Computed values

LAK on r2SCAN geometries gives an O atom (bonded to 1 In and 2 Ga at 1.82 to 2.10 Å) (the higher in coupling of 2 such) in amorphous InGaZnO4 of low density (4.75 g/cm³) (defect-free, quenched sample 4) (remark: such values missed their lab check; a learned potential made the glass) an electric quadrupole coupling constant C_Q of the O-17 nucleus of 5.17 MHz.